r2SCAN+rVV10 predicts that the α-W(100)/SiO2(001) (I-42d) interface has a shortest interatomic distance across the interface of 2.06 angstrom and an interface dipole (ID) of -2.14 eV.

r2SCAN+rVV10 gives the fcc Pt(100)/monoclinic InGa3N4(010) [wurtzite (11-20)] interface a shortest interatomic distance across the interface of 2.04 angstrom and an interface dipole (ID) of 1.18 eV.

r2SCAN+rVV10 predicts that the α-Ta(110)/tetragonal AlGaAs2(100) [zincblende (110)] interface has a shortest interatomic distance across the interface of 2.48 angstrom and an interface dipole (ID) of 0.674 eV.

r2SCAN+rVV10 predicts that Fm-3m Rh(110) on P31c Si3N4(10-10) has a shortest interatomic distance across the interface of 2.06 angstrom and an interface dipole (ID) of -1.39 eV.

r2SCAN+rVV10 gives the bcc K(100)/rock-salt LiF(100) interface a shortest interatomic distance across the interface of 3.09 angstrom and an interface dipole (ID) of 0.937 eV.

r2SCAN+rVV10 predicts that the cubic SrTiO3(100)/orthorhombic SrBi2Ta2O9(100) interface has a shortest interatomic distance across the interface of 1.94 angstrom and an interface dipole (ID) of -1.34 eV.

r2SCAN+rVV10 gives the orthorhombic CrB(021)/monoclinic AlNbO4(001) interface a shortest interatomic distance across the interface of 1.92 angstrom and an interface dipole (ID) of 0.807 eV.

r2SCAN+rVV10 gives the cubic TaC(100)/cubic AlSb(100) interface a shortest interatomic distance across the interface of 2.03 angstrom and an interface dipole (ID) of -1.22 eV.

r2SCAN+rVV10 gives Fm-3m LaTe(100) on I-42m Cu2ZnGeSe4(001) a shortest interatomic distance across the interface of 2.67 angstrom and an interface dipole (ID) of -1.61 eV.

r2SCAN+rVV10 gives the tetragonal Pd4Se(001)/SiC(110) (F-43m) interface a shortest interatomic distance across the interface of 2.04 angstrom and an interface dipole (ID) of -0.675 eV.

r2SCAN+rVV10 predicts that the cubic BAs(100)/anti-Ruddlesden–Popper Ca4Bi2O(001) interface has a shortest interatomic distance across the interface of 2.73 angstrom.

r2SCAN+rVV10 gives P4/mbm Mo3B2(201) on Fm-3m HfO2(110) a shortest interatomic distance across the interface of 2.12 angstrom and an interface dipole (ID) of 1.87 eV.